{"compound": "La3Ni2Al7", "space_group": "R-3m", "method": "r2SCAN", "average interband ε₂ between 800 and 2500 nm": 36}
{"compound": "hexagonal Ga₃CuNb₂", "space_group": "P6₃/mmc", "method": "r2SCAN", "average interband ε₂ between 800 and 2500 nm": 36}
{"compound": "monoclinic IrMg₃Si₃", "space_group": "C2/m", "method": "r2SCAN", "average interband ε₂ between 800 and 2500 nm": 25}
{"compound": "tetragonal BiGaHf₄", "space_group": "I422", "method": "r2SCAN", "average interband ε₂ between 800 and 2500 nm": 25}
{"compound": "tetragonal RuNi₂Ti", "space_group": "P4/mmm", "method": "r2SCAN", "average interband ε₂ between 800 and 2500 nm": 37}
{"compound": "Ca2Au2Sb", "space_group": "Immm", "method": "r2SCAN+rVV10", "average interband ε₂ between 800 and 2500 nm": 13}
{"compound": "orthorhombic ordered PdGe₀.₅Si₀.₅", "space_group": "Pmc2₁", "method": "r2SCAN", "average interband ε₂ between 800 and 2500 nm": 25}
{"compound": "orthorhombic Al₁₀Ru₂Ca", "space_group": "Cmcm", "method": "r2SCAN", "average interband ε₂ between 800 and 2500 nm": 31}